Simulation summary

Task: estimate the AM05 result for orthorhombic MoPt$_{2}$Ta in Cmmm.
Answer: density of states within about 0.2 eV of the Fermi energy 0.738 states/eV per atom and Fermi velocity averaged over the Fermi surface 3.840 10⁵ m/s

Q: What does r²SCAN give for orthorhombic HfPd$_{2}$ in Fddd?
A: The density of states within about 0.2 eV of the Fermi energy is 0.265 states/eV per atom, the Drude ħω_p (rms average over x, y and z) is 3.047 eV and the directionally averaged resistivity–mean free path product is 32.23 10⁻¹⁶ Ω m².

Task: estimate the r²SCAN result for orthorhombic Cu$_{2}$GeS$_{2}$Se in Imm2 (+0.5% biaxial strain in the (001) plane).
Answer: lattice parameter a 3.849 Å, lattice parameter b 11.32 Å, lattice parameter c 5.346 Å, ρ 4.888 g cm⁻³, average nearest-neighbour interatomic distance 2.283 Å and shortest bond length from Ge to its first coordination sphere 2.228 Å

Task: estimate the PBEsol result for hexagonal PSbTi$_{2}$ in P6$_{3}$/mmc.
Answer: ab-plane electron-phonon resistivity at 300 K 31.06 μΩ cm, 300 K lattice-scattering resistivity along c 23.90 μΩ cm, electron-phonon mass enhancement parameter λ 0.123 and electron MFP at 300 K 13.16 nm

Q: What does HSE06 give for tetragonal Au$_{3}$Mg$_{2}$Y$_{2}$Zn in I4mm?
A: The elastic constant C$_{33}$ is 116.6 GPa, the elastic constant C$_{44}$ is 38.36 GPa, the isotropic Poisson ratio (VRH) is 0.287, the isotropic aggregate V$_{P}$ is 3.668 km s⁻¹, the polycrystalline shear wave velocity is 2.005 km s⁻¹ and the Debye temperature from elastic constants is 243.0 K.

Q: What does vdW-DF3-opt1 give for tetragonal H$_{4}$PtSr$_{2}$ in I4/mmm (-1% biaxial strain in the (001) plane)?
A: The lowest zone-center optical phonon frequency (negative if imaginary) is 90.10 cm^-1.

Q: What does r²SCAN give for hexagonal OSc$_{3}$ in P6$_{3}$22?
A: The room-temperature resistivity is 105.7 μΩ cm.

Q: What does N12 give for ZrTi3C2 in Pm?
A: The volume per atom is 13.7 A^3/atom.

Task: estimate the PBEsol result for trigonal Al$_{2}$As$_{4}$BIn in P3m1.
Answer: bulk modulus B$_{0}$ 73 GPa

Task: estimate the BEEF-vdW result for cubic GeHfIrLi in F$\bar{4}$3m (+1.5% shear strain between [001] and [110]).
Answer: calculated E$_{gap}$ 0.90 eV

Q: What does r2SCAN+rVV10 give for RuNiGaSi in Pmmm (on the lattice of RuNiGaAl)?
A: The net spin moment is 0.00 μB/atom.

Q: What does LDA give for Lu3CuO6 in P-1 (remark: doubtful)?
A: The directionally averaged hole effective mass (harmonic mean) is 1.231 m_0.